DFT results

1. YbGaAl in P3̄m1, #164: phonons alone in PBEsol, at 300 K mean free path of electrons at 300 K 19.1 nm
2. ordered Li₂BeGe₀.₅Si₀.₅ in P6̄m2, #187: phonons alone in PBEsol, at 300 K mean free path of electrons at 300 K 21.0 nm
3. Pd₂AuIn in I4/mmm, #139: phonons alone in PBEsol, at 300 K mean free path of electrons at 300 K 22.8 nm
4. BaPd₂Ge in Pmmn, #59: phonons alone in PBEsol, at 300 K mean free path of electrons at 300 K 9.6 nm
5. L12 HfAl₃: phonons alone in PBEsol, at 300 K mean free path of electrons at 300 K 11.8 nm
6. La₂AsI₂ in P3̄m1, #164: phonons alone in PBEsol, at 300 K mean free path of electrons at 300 K 8.4 nm
7. Ni₂BiTe in P6̄m2, #187: phonons alone in PBEsol, at 300 K mean free path of electrons at 300 K 6.9 nm
8. SrGa4 in I4/mmm: phonons alone in PBEsol, at 300 K mean free path of electrons at 300 K 12.8 nm